Bi12In19RhO48 (bismuth indium rhodium oxide) (R-3, #148) by r²SCANh → total magnetic moment per atom 0.00 Bohr magnetons per atom
LiHfW3S8 (lithium hafnium tungsten sulfide) (P63/mmc, #194) by r²SCAN → total magnetic moment per atom 0.00 Bohr magnetons per atom
intermetallic BaPtZn (P213, #198) by r²SCAN → total magnetic moment per atom 0.00 Bohr magnetons per atom
Ba5Sn2O9 (I4/mmm) by r²SCAN → total magnetic moment per atom 0.00 Bohr magnetons per atom